{"formula": "clean Si(001)-2x1", "case": "reaction SiH2Cl2(g) → SiH2Cl* + Cl* (dissociative adsorption; the two halves go to the two atoms of one dimer) at whichever two nearby dimer atoms give the lowest path (bare Si and bare Si), 2.36 nm² supercell", "xc": "RPBE//r2SCAN+rVV10", "remark": "not checked against measurements", "ΔE_ads before reaction (negative if bound) [eV]": 0.08, "energy of the product relative to the separated reactants [eV]": -1.54, "best-site reaction energy, separated reactants to product (best of the sites found) [eV]": -1.54}